DFT results

Calculations on Fe2Au4Pd3 (C2/m) with HSE06 yield a volume of 16 Å³/atom.
Calculations on the (010) surface of Ti2TaNb3 (P-1) (10.7 Å film) with r2SCAN yield a density of states within about 0.2 eV of the Fermi level of 1.339 states/eV per atom.